Formula & System & Theory & Remark & Result \\
\hline
a free-standing (110) film of 8 cation layers cut from polar orthorhombic (Pca21) HfO2 & polar axis c, with 3 × (O added as a peroxide) on each face per 36 Å² cell & r²SCAN+rVV10 & not checked against measurements & mean cation–O bond length for 3-coordinate O on the lower-vacuum-level side 2.05 angstrom; avg. O Bader charge (bound to 3 cations, lower-E_vac face) -1.29 e; mean bond length of peroxide O bound to 1 cation (at the face with the lower vacuum level) 2.05 Å; mean Bader charge of peroxide O bound to 1 cation (at the face with the lower vacuum level) -0.51 e; mean bond length of peroxide O bound to 2 cations (at the face with the lower vacuum level) 2.19 Å; mean Bader charge of peroxide O bound to 2 cations (at the face with the lower vacuum level) -0.66 e \\
a free-standing (011) film of 8 cation layers cut from polar orthorhombic (Pca21) Hf0.5Zr0.5O2 & polar axis c, Hf and Zr in alternate planes, with 4 H2O taken up on each face and 1 × (H⁺ taken off on the positive face and H⁺ added on the negative face) per 37 Å² cell & r²SCAN+rVV10 & not checked against measurements & avg. O bond length (O CN = 3, positive polar face) 2.10 angstrom; average Bader charge of O_3c on the P+ surface -1.31 e; mean M–(μ_1-OH) distance on the P+ side 2.09 angstrom; avg. Bader partial charge of OH (bound to 1 cation, positive polar surface) -0.67 e; mean length of the bonds from OH to its 2 coordinating metal ions at the positive polar termination 2.15 angstrom; mean net charge from Bader analysis of OH with 2 cation neighbours on the polarisation's positive face -0.70 e \\
unsupported 8-cation-layer ZrO2 (101) slab cleaved from the centrosymmetric orthorhombic Pbcn phase & indexed on a 5.0 × 5.6 × 5.2 Å cell, with 2 H2O taken up on each face per 41 Å² cell & r²SCAN+rVV10 & not checked against measurements; the Pbcn crystal isn't quite a minimum; it may have no barrier to the lower form; only metastable & mean d(M–O_3c) at the surface 2.12 angstrom; mean Bader charge of 3-coordinate oxygen at the surface -1.33 e; average M–OH bond length for surface OH coordinated to 1 cation 1.99 angstrom; mean QTAIM charge of surface OH with 1 nearest-neighbour cation -0.66 e; average bond length d_avg between surface OH and its 2 coordinating cations 2.22 angstrom; mean Bader charge of surface μ_2-OH -0.71 e \\